Crystal & Case & Method & Al Bader charge q (ground state) [e] & Δq_Bader(Al) relative to the pristine bulk [e] \\
\hline
α-Al2O3 & tantalum-for-aluminum substitution, charge +2, atom: Al with 6 O at 1.81 to 2.07 Å, 2.8 Å from the defect & DFT (r2SCAN) & 2.50 & -0.01 \\